Li2PtH6 in Fm-3m, #225 (uniaxial strain ε = -1% along [110]) was studied in vdW-DF-C09, where its atomic volume equals 8.0 Å³ per atom.
Ti2Tl3 in Fdd2, #43 was studied in DFT (PBEsol), where its atomic volume equals 20.7 Å³ per atom.
Within rev-vdW-DF2, Ta2Sn3S6Se4 in P3m1 is found to have an atomic volume of 22.6 Å³ per atom.
Within r2SCAN+D3(BJ), RuN3O3I in P63mc, #186 is found to have an atomic volume of 20.6 Å³ per atom.
InAl7As7P in Cm was studied in r2SCAN meta-GGA, where its atomic volume equals 23.2 Å³ per atom.
Within DFT (PBEsol), InGeTe2 in R-3m is found to have an atomic volume of 27.3 Å³ per atom.
V2Pt3Zn in P4/mmm, #123 ((110) plane strained biaxially by -1.6%) was studied in PET-OMat-S (machine-learned potential), where its atomic volume equals 14.2 Å³ per atom.
Within SevenNet-0 (machine-learned potential), SrPtF6 in Fm-3m, #225 ((001) plane strained biaxially by +1.5%) is found to have an atomic volume of 21.5 Å³ per atom.
Ba2CuFeO3S in P4/nmm (-1.2% biaxial strain in the (100) plane) was studied in MACE-MPA-0 (machine-learned potential), where its atomic volume equals 16.7 Å³ per atom.
Within rVV10, NbZr3Se5Te3 in P3m1, #156 is found to have an atomic volume of 27.3 Å³ per atom.
Within PET-MAD-S 1.6 (machine-learned potential), Tl2Cu2ZrSe4 in C2/m, #12 ((001) plane strained biaxially by -0.5%) is found to have an atomic volume of 23.5 Å³ per atom.
Nb2TaVSi4Sb4 in I4mm, #107 was studied in DFT (PBEsol), where its atomic volume equals 17.5 Å³ per atom.